Computed values

r²SCAN run on V3W3Mo2 [Immm] finished: mean Bader basin volume (V) = 10.3 Å³, mean Bader basin volume (W) = 18.5 Å³, mean Bader basin volume (Mo) = 15.8 Å³
r2SCAN+U run on CaFePoO6 [P-31c, #163] finished: mean electron mass = 3.30 m_e
r²SCAN run on Zr5NiRu4 [P4/mmm, #123] finished: field gradient Vzz (Ni) = 3.73 ×10²¹ V/m², field gradient's asymmetry (Ni) = 0.00, quadrupole coupling size (Ni) = 14.6 MHz, highest NQR line (Ni) = 7.30 MHz
r²SCAN run on ordered Ba0.5Ca0.5Ag2 [P6/mmm, #191] finished: mean Bader basin volume (Ba) = 30.5 Å³, mean Bader basin volume (Ca) = 14.3 Å³, mean Bader basin volume (Ag) = 28.4 Å³